Calculated properties

1. ScTi2In3 (Cmmm, No. 65), in the ScZr2In3 lattice: r²SCAN electronic density of states near the Fermi level (within about 0.2 eV) 0.954 states/eV per atom